DFT results

PBEsol on r2SCAN geometries run on amorphous NbN with one niobium atom removed, site-averaged (remark: not checked against measurements; a learned potential made the glass; sites were chosen for an easy hop of the host's atom) finished: formation energy (against bulk Nb) = 1.73 eV
r2SCAN+rVV10//rev-vdW-DF2 run on SiF adsorbed on Mo(111) (remark: the same calculation in rev-vdW-DF2 missed its lab check; some starts fell apart, so it may be short-lived) finished: formation energy (against HF(g), SiH4(g) and H2(g)) = -3.10 eV
rev-vdW-DF2 run on Hf/N-terminated HfN(100) with adsorbed Hf(HI)(NH)I₃ (remark: this method missed its lab check; the program warned about an electronic state; some starts fell apart, so it may be short-lived) finished: formation energy (against Hf(s), HI(g), NH3(g) and H2(g)) = -9.41 eV
RPBE//rev-vdW-DF2 run on CHCHO adsorbed on Ru(0001) (remark: the same calculation in rev-vdW-DF2 missed its lab check) finished: formation energy (against CH4(g), H2O(g) and H2(g)) = 2.82 eV
optB88-vdW//rev-vdW-DF2 run on CH₃C(CH₂)N on Si-terminated Mo₃Si(110) (remark: the same calculation in rev-vdW-DF2 missed its lab check) finished: formation energy (against CH4(g), NH3(g) and H2(g)) = 2.06 eV
DD-PBE0 run on F on O's site in amorphous InGaZnO4 (cooled at 270 K/ps), at an O site originally bonded to Ga at 1.84 Å, Zn at 1.98 Å, Zn at 2.15 Å, In at 2.20 Å, Fermi level at the conduction band minimum, against ½F2 and ½O2 (remark: a learned potential made the glass; not checked against measurements; one site in one model) finished: formation energy (charge +1) = 0.07 eV, formation energy (charge -1) = 0.08 eV
RPBE on r2SCAN geometries run on MoSi2 in I4/mmm, neutral Si vacancy (remark: not checked against measurements; may not be converged with the cell's size) finished: formation energy (against bulk Si) = 2.15 eV
rev-vdW-DF2 run on cyclo[CCHCHCHCH] adsorbed on Ni(111) (remark: this method missed its lab check) finished: formation energy (against CH4(g) and H2(g)) = 5.38 eV
optB88-vdW//rev-vdW-DF2 run on IrI₂ on Ir(111) (remark: the same calculation in rev-vdW-DF2 missed its lab check) finished: formation energy (against Ir(s), HI(g) and H2(g)) = -2.30 eV
HISS run on interstitial O in amorphous In-Ga oxide (In:Ga = 1:5), at a site where it rests at charge 0 as a peroxide ion, with O bonded to Ga at 1.94 Å, Ga at 1.95 Å, and O bonded to Ga at 1.94 Å, Fermi level at the conduction band minimum, against ½O2 (remark: a learned potential made the glass; not checked against measurements, and a related check on crystals missed; a single hole may be bound too weakly; one site in one model) finished: formation energy (charge -1) = 0.12 eV
RPBE//rev-vdW-DF2 run on Si/Ti-terminated Ti₅Si₃(0001) with adsorbed CHC (remark: the same calculation in rev-vdW-DF2 missed its lab check; its magnetic state may differ from rev-vdW-DF2's; the program warned about an electronic state) finished: formation energy (against CH4(g) and H2(g)) = 1.67 eV
HISS run on N_O defect in a-In-Zn-O (In/Zn = 1/1), parent site O, CN = 3: Zn 1.96 Å, In 2.02 Å, In 2.14 Å, Fermi level: CBM, references: ½N₂, ½O₂ (remark: a learned potential made the glass; not checked against measurements, and a related check on crystals missed; one site in one model) finished: formation energy (charge +1) = 5.66 eV, formation energy (charge -1) = 4.30 eV